compound & symmetry & case & method & remark & surface energy [J/m²] \\
\hline
HfZn3 & No. 139 & (103) face & DFT (r2SCAN) & perhaps lowered by a distortion & 1.7 \\